PBE run on scandium indium aluminum oxide ScInAl2O6 [No. 146] finished: theoretical density = 4.991 g/cm3, average distance from each atom to its closest neighbor = 1.940 Å, cell length a = 5.155 Å, c-axis length = 13.43 Å, mean interatomic distance between indium and its 6 nearest neighbouring atoms = 2.212 Å, mean interatomic distance between scandium and its 6 nearest neighbouring atoms = 2.146 Å
PBEsol run on vanadium nitride V2N3 [No. 164], (10-10)-oriented surface, 7.2 Å thick film finished: surface energy per unit area = 2.36 J m⁻²
PBE run on TiSiN2O [No. 8] finished: mean interatomic distance between oxygen and its 2 nearest neighbouring atoms = 1.728 Å
MACE-MPA-0 (machine-learned potential) run on potassium (K) [No. 229], (111)-oriented surface, 10.6 Å thick film finished: surface energy per unit area = 0.08 J m⁻²; vs experiment: K (bcc, Im-3m): mean surface energy 0.149 J/m²
PET-MAD-S 1.6+D3(BJ) (machine-learned potential) run on Bi3SbTe6 [No. 6], sheet, 2L finished: cleaving energy = 0.32 J m⁻²
PBE run on strontium copper oxide Sr2CuO4 [No. 139], (001)-oriented surface, 6.0 Å thick film (remark: doubtful: it includes the strain energy of another functional's geometry) finished: surface energy per unit area = 0.44 J m⁻²
PBEsol run on TaVRu2 intermetallic [No. 123] (remark: without LO-TO splitting) finished: maximum zone-center phonon frequency (no LO-TO splitting) = 252 cm^-1
PBEsol run on SnSi2Ge3 [No. 156], neutral Ge-on-Sn antisite, 24-atom host supercell, chemical potentials taken from the elemental phases (remark: doubtful) finished: E_form = -0.26 eV